AlLu₂LaO₆ in R3, rhombohedral by r2SCAN -> mh* (harmonic average over directions) 2.553 m0
MoTe₂, two-dimensional structure by HSE06@PBE -> VBM depth below vacuum 5.0 eV